Simulation summary

Mo3V8 (space group C2/m)
functional: DFT (r2SCAN)
formation energy: -0.08 eV per atom